Q: What does DFT-PBEsol give for rhombohedral CaZnO2 in R3m?
A: The elastic constant C13 is 70.06 GPa, the elastic constant C33 is 179.2 GPa, the elastic constant C44 is 5.69 GPa and the Poisson's ratio (Hill) is 0.424.